Computed values

DFT-PBEsol run on single B adatom on the Al(110) surface (remark: not checked against measurements) finished: adsorption energy relative to the free atom (negative = bound) = -5.938 eV
DFT-PBEsol run on single adsorbed W atom on W(110) surface-alloyed with Zr to 25% of the top layer (remark: the same calculation in r2SCAN+rVV10 missed its lab check on metal adatoms; the added element's arrangement is assumed) finished: adsorption energy relative to the free atom (negative = bound) = -7.643 eV
RPBE run on single Ta atom adsorbed on the Pt(111) surface at a biaxial tensile strain of 1.5% (remark: the same calculation in r2SCAN+rVV10 missed its lab check on metal adatoms; the program warned about an electronic state) finished: adsorption energy relative to the free atom (negative = bound) = -7.714 eV